| formula | functional | result |
|---|---|---|
| film of NaBr (110) on Pb₂OClF (001), lattice match 2 | r²SCAN+rVV10 | work of separation 0.573 J/m²; shortest distance across 2.14 Å; interface dipole -0.234 eV |
| P21/m TaSe3(001) on Ia-3 Lu2O3(100) | r²SCAN+rVV10 | shortest distance across 1.84 Å; interface dipole 1.23 eV |